Formula  Space group  Case  Theory  Calculated band gap [eV]  expt.
C2InPTi4 (11-20)  P-6m2, no. 187  7.8 Å film  HSE  0.00  -
MoS3SeSn  C2/m, no. 12  -  HSE  0.00  -
C2GeHf4Si  P-6m2, no. 187  -  HSE  0.00  -
Al4CuTi2 (11-20)  R3m, no. 160  7.0 Å film  HSE  0.00  -
Sr5Mg4Zn  P4/mmm  (101) surface, 4.0 Å film  HSE  0.00  -
Ga5PtRh4  P4/mmm, no. 123  -  HSEsol  0.00  -
Al5Fe4Ni  P4/mmm, no. 123  -  BEEF-vdW  0.00  -
ordered Sn0.5Ge0.5Te  Cm, no. 8  -  HSE  0.32  -
AlGaO5Ti  Cmc2_1, no. 36  -  HSE  4.80  -
ScHfIr2  Cmmm  -  M11-L  0.00  -
alpha-cristobalite GeO2 (001)  P4_12_12, no. 92  7.2 Å film  r²SCAN  2.75  bulk GeO2 (rutile, P42/mnm): band gap 4.68 eV
TmZnSn2  P4/nmm  -  WC  0.00  -
K2PdSSe  Cm  -  HSE  1.99  -
CdTe3Zn2 (010)  Imm2, no. 44  13.2 Å film  HSE  2.24  -
Cu4KNa3S4  C2/m, no. 12  -  r²SCAN  0.72  -
PbS2SeSn2  Cmc2_1, no. 36  -  HISS  1.33  -